Simulation summary

Q: What does r2SCAN+rVV10 give for clean bixbyite Y2O3(111) with 4.6 O/nm² exchanged for S (1.94 nm² supercell) (remark: a rebuilt layer, which a real surface needn't reach)?
A: The highest occupied level of the slab's upper half (relative to vacuum) is -6.66 eV and the lowest unoccupied level of the slab's upper half (relative to vacuum) is -3.46 eV.

Q: What does rev-vdW-DF2 give for the reaction AlH3(N(CH3)3)* → AlH2(N(CH3)3)* + H* on Al/Rh-terminated RhAl(110) precovered with 15.8 Rh per nm² (supercell area of 1.01 nm²) (remark: this method missed its lab check on clean surfaces' barriers; an adsorbed state may be short-lived; it may split as it lands)?
A: The activation barrier from the adsorbed reactant is 0.03 eV.